Calculated properties

* WSSe in P-3m1, ordered P-3m1 structure with 14% unlike-atom pairs: GFN1-xTB (tight binding) mean atomic volume 17.9 Å³ per atom
* zinc-blende TiC in F-43m: LDA theoretical direct band gap 0.332 eV
* ordered Mg0.75Zn0.25O in P4/mmm: LAK theoretical VBM–CBM gap 3.61 eV
* AlB3N4 in R3m, at 3 GPa: PBE lowest ω_opt(Γ) (< 0 if imaginary) 200.3 cm^-1, mean electronic dielectric constant ε∞ 4.817
* 3C-SiC: GFN1-xTB (tight binding) ΔE (vs. P63mc phase) -21.27 meV atom⁻¹
* ordered Al0.5Ga0.5P in P3m1, biaxially strained by -1% in the (0001) plane: PET-MAD-S 1.6 (machine-learned potential) ΔE vs. the undeformed cell 2.469 meV atom⁻¹, direction-averaged in-plane stress σip (positive for tension) -1.966 GPa
* WMoTe4 in P-6m2: rev-vdW-DF2 (remark: without LO-TO splitting) maximum zone-center phonon frequency (no LO-TO splitting) 282 cm^-1
* KBiHf2O6 in Pmm2, uniaxial strain ∥ [100]: +3%: PBEsol unit cell dimension a 4.190 Å, cell length b 8.203 Å, unit cell dimension c 4.113 Å, density ρ 8.235 g/cc, average nearest-neighbor distance 2.146 Å, shortest O nearest-neighbour distance 1.988 Å
* KV2O5 in Pmmn: HSE03 (remark: doubtful: a reported test of magnetic order or of stability may not show what is said of it) total magnetic moment per atom 0.12 μB per atom
* AlNO4 in P3_221: PBE+D3(BJ) theoretical direct band gap 5.422 eV
* Ti4NbN5 in C2/m: GFN1-xTB (tight binding) mean atomic volume 8.6 Å³ per atom
* ScTa in P4/mmm: AM05 lowest ω_opt(Γ) (< 0 if imaginary) 36.16 cm^-1
* Fe13Ge3 in Pm-3m: TPSS DOS near EF (about ±0.4 eV) 0.860 states/eV per atom, spin polarisation near the Fermi level -12.81 %, maximum local spin moment 2.425 Bohr magnetons
* SnGeSeTe in Pmn2_1, (010) biaxial strain, ε∥ = +3%, ε⊥ = 0: rev-vdW-DF2 (remark: doubtful) average electron effective mass 0.30 m_0
* GeCO4 in Cc, constrained to the SiCO4 lattice: PBEsol average nearest-neighbor distance 1.443 Å
* MoTe2, sheet, +2.4% uniaxial strain along a shortest lattice vector: PBE ionization potential 4.84 eV
* AgGaSSe in R3m: PBE+D3(BJ) density ρ 5.492 g/cc, average nearest-neighbor distance 2.454 Å, unit cell dimension a 3.569 Å, unit cell dimension c 23.74 Å, mean distance between the silver site and the 4 closest atoms 2.570 Å
* Ca2V3Ag2O10 in I4/mmm: r2SCAN maximum local spin moment 0.250 Bohr magnetons
* NaLiSbNbS6 in R3, uniaxial strain ∥ [0001]: +1.5%: PBE unit cell dimension a 6.362 Å, unit cell dimension c 22.08 Å, density ρ 2.812 g/cc, average nearest-neighbor distance 2.490 Å, shortest S nearest-neighbour distance 2.360 Å, distance from S to its farthest first-shell neighbor 2.999 Å
* AgInI2 in I4/mcm, biaxially strained by +2% in the (110) plane: MACE-MPA-0 (machine-learned potential) mean atomic volume 36.0 Å³ per atom
* ordered ZrSe0.75S0.25 in Pm-3m: WC (remark: doubtful) DOS near EF (about ±0.2 eV) 0.807 states/eV per atom
* omega-Nb in P6/mmm: SCAN theoretical VBM–CBM gap 0.00 eV; vs experiment: Nb (phase not stated): band gap 0 eV (a metal, no gap)
* PtCuAl in I4mm, at 6 GPa: PBEsol theoretical VBM–CBM gap 0.00 eV
* TaNbO5 in Pm, ε = -2.25% along [100], all other strain components zero: PBE (remark: doubtful) orientationally averaged effective hole mass (harmonic average) 2.186 m_0